Calculated properties

La$_{2}$AsTe (R$\bar{3}$m) was studied in r²SCAN+rVV10, where its crystal density equals 6.32 g cm⁻³, its energy relative to the most stable decomposition products equals -15 meV per atom, its atomization energy per atom equals 5.40 eV/atom and its electronic density of states at the Fermi level N(E$_{F}$) equals 0.44 per eV per atom.
Within MPB, on r²SCAN with the gap of HSE06, ZnAlAsTe (Pmn2$_{1}$) is found to have a minimum pitch between two waveguides at 633 nm of 530 nm.
V3B8 (Fmmm) was studied in r²SCAN, where its crystal density equals 4.39 g cm⁻³, its energy relative to the most stable decomposition products equals 66 meV per atom, its atomization energy per atom equals 6.34 eV/atom and its electronic density of states at the Fermi level N(E$_{F}$) equals 0.27 per eV per atom.
TaF3 (Immm) was studied in r²SCAN+rVV10, where its net magnetization equals 0.00 μ_B/atom.
Within r²SCAN+rVV10, the Ba-Bi compound Ba$_{3}$Bi$_{4}$ (P2$_{1}$3) is found to have a rigidity modulus of 12 GPa and a Young's modulus of 32 GPa.
Within HSE06, TlBaLaSc$_{2}$Se$_{2}$S$_{4}$ (P$\bar{1}$) is found to have a calculated minimum direct energy gap of 2.24 eV.
Within r²SCANh, tantalum tungsten silicide (TaWSi$_{4}$) (P4/mmm) is found to have a crystal density of 9.54 g cm⁻³ and an energy relative to the most stable decomposition products of 45 meV per atom.
Within r²SCAN+rVV10, In$_{2}$GaAlSiTe$_{4}$ (P1) is found to have a cell volume per atom of 31.2 A^3/atom.
Within r²SCAN, scandium bismuth oxide (Sc$_{2}$BiO) (P4/nmm) is found to have a crystal density of 6.97 g cm⁻³, an energy relative to the most stable decomposition products of 52 meV per atom, an atomization energy per atom of 5.30 eV/atom and an electronic density of states at the Fermi level N(E$_{F}$) of 0.46 per eV per atom.
Within r²SCAN, with a core hole, (H$_{3}$O)Mn$_{7}$FeO$_{16}$ (P1) (element: O) is found to have an average O 1s binding energy (core-hole method) of 529.07 eV and a maximum O 1s BE difference between sites of 5.19 eV.
CaPb$_{2}$TeO$_{6}$ (R3) was studied in HSE06, where its calculated minimum direct energy gap equals 4.25 eV, its crystal density equals 6.16 g cm⁻³ and its energy relative to the most stable decomposition products equals 42 meV per atom. In experiments on CaPb2TeO6 (monoclinic), the density is 7.888 g/cm³ (X-ray density).
Within Boltzmann equation in PET-MAD, on a structure that the potential relaxed and DFT didn't, RbSr10SnBi2Sb7 (Iba2) (temperature: 300) is found to have a MLIP-BTE ⟨κ$_{lat}$⟩ at 300 K of 0.38 W/(m·K), a lattice thermal conductivity along the most conductive direction at 300 K from the Boltzmann transport equation with a machine-learned potential of 0.41 W/(m·K), a smallest principal value of the MLIP-based BTE lattice thermal conductivity tensor at 300 K of 0.35 W/(m·K), a ratio of maximum to minimum directional lattice thermal conductivity at 300 K from the Boltzmann transport equation with a machine learning interatomic potential of 1.19, an average isotopically pure lattice thermal conductivity at 300 K (BTE, machine-learning potential) of 0.38 W/(m·K) and an avg. phonon linewidth/frequency (300 K, BTE, ML potential) of 3.81 %.